{"compound": "Au₂Cu₃Al₂", "system": "slab cut parallel to the (001) plane, thickness ≈ 13 Å, indices referred to the ordered cell, In substituted for the outermost Al", "method": "GGA-PBEsol", "DOS within ~0.2 eV of EF [states/eV per atom]": 0.323}
{"compound": "Ca₄PdAu₂Ag", "space_group": "R-3m", "system": "(11-20) surface plane, 7.6 Å thick film", "method": "r²SCAN", "remark": "doubtful", "DOS within ~0.2 eV of EF [states/eV per atom]": 0.493}
{"compound": "BaLaAu4", "space_group": "P6/mmm", "system": "(11-20) surface, 7.1 Å film", "method": "HISS", "remark": "doubtful", "DOS within ~0.2 eV of EF [states/eV per atom]": 0.361}
{"compound": "BaPd₂Ga", "space_group": "P6₃/mmc", "system": "(10-10) surface plane, 11.4 Å thick film", "method": "r²SCAN", "DOS within ~0.2 eV of EF [states/eV per atom]": 0.645}